Computed values

(cyclopentadienyl)tris(dimethylamido)hafnium adsorbed on a full inhibitor layer of trimethylamine (bound by NMe3 → C3H8N* + ½ H2; 3.4 per nm²), less one molecule per cell, on pristine W(110) (1.48 nm² periodic slab model) was studied in r²SCAN+rVV10, where its minimum H(molecule)–W(surface) distance equals 3.02 Å, its z-position of the precursor Hf relative to the top heavy atom of the undisturbed layer equals 2.7 Å and its adsorbate net charge from Bader analysis equals -0.06 e.

H2 adsorbed on bare WC(0001), ending in W (0.88 nm² periodic slab model) was studied in r²SCAN+rVV10, where its minimum H(molecule)–W(surface) distance equals 1.90 Å, its maximum H–H bond extension Δr/r_0 in the molecule on adsorption equals 14 % and its adsorbate net charge from Bader analysis equals -0.13 e.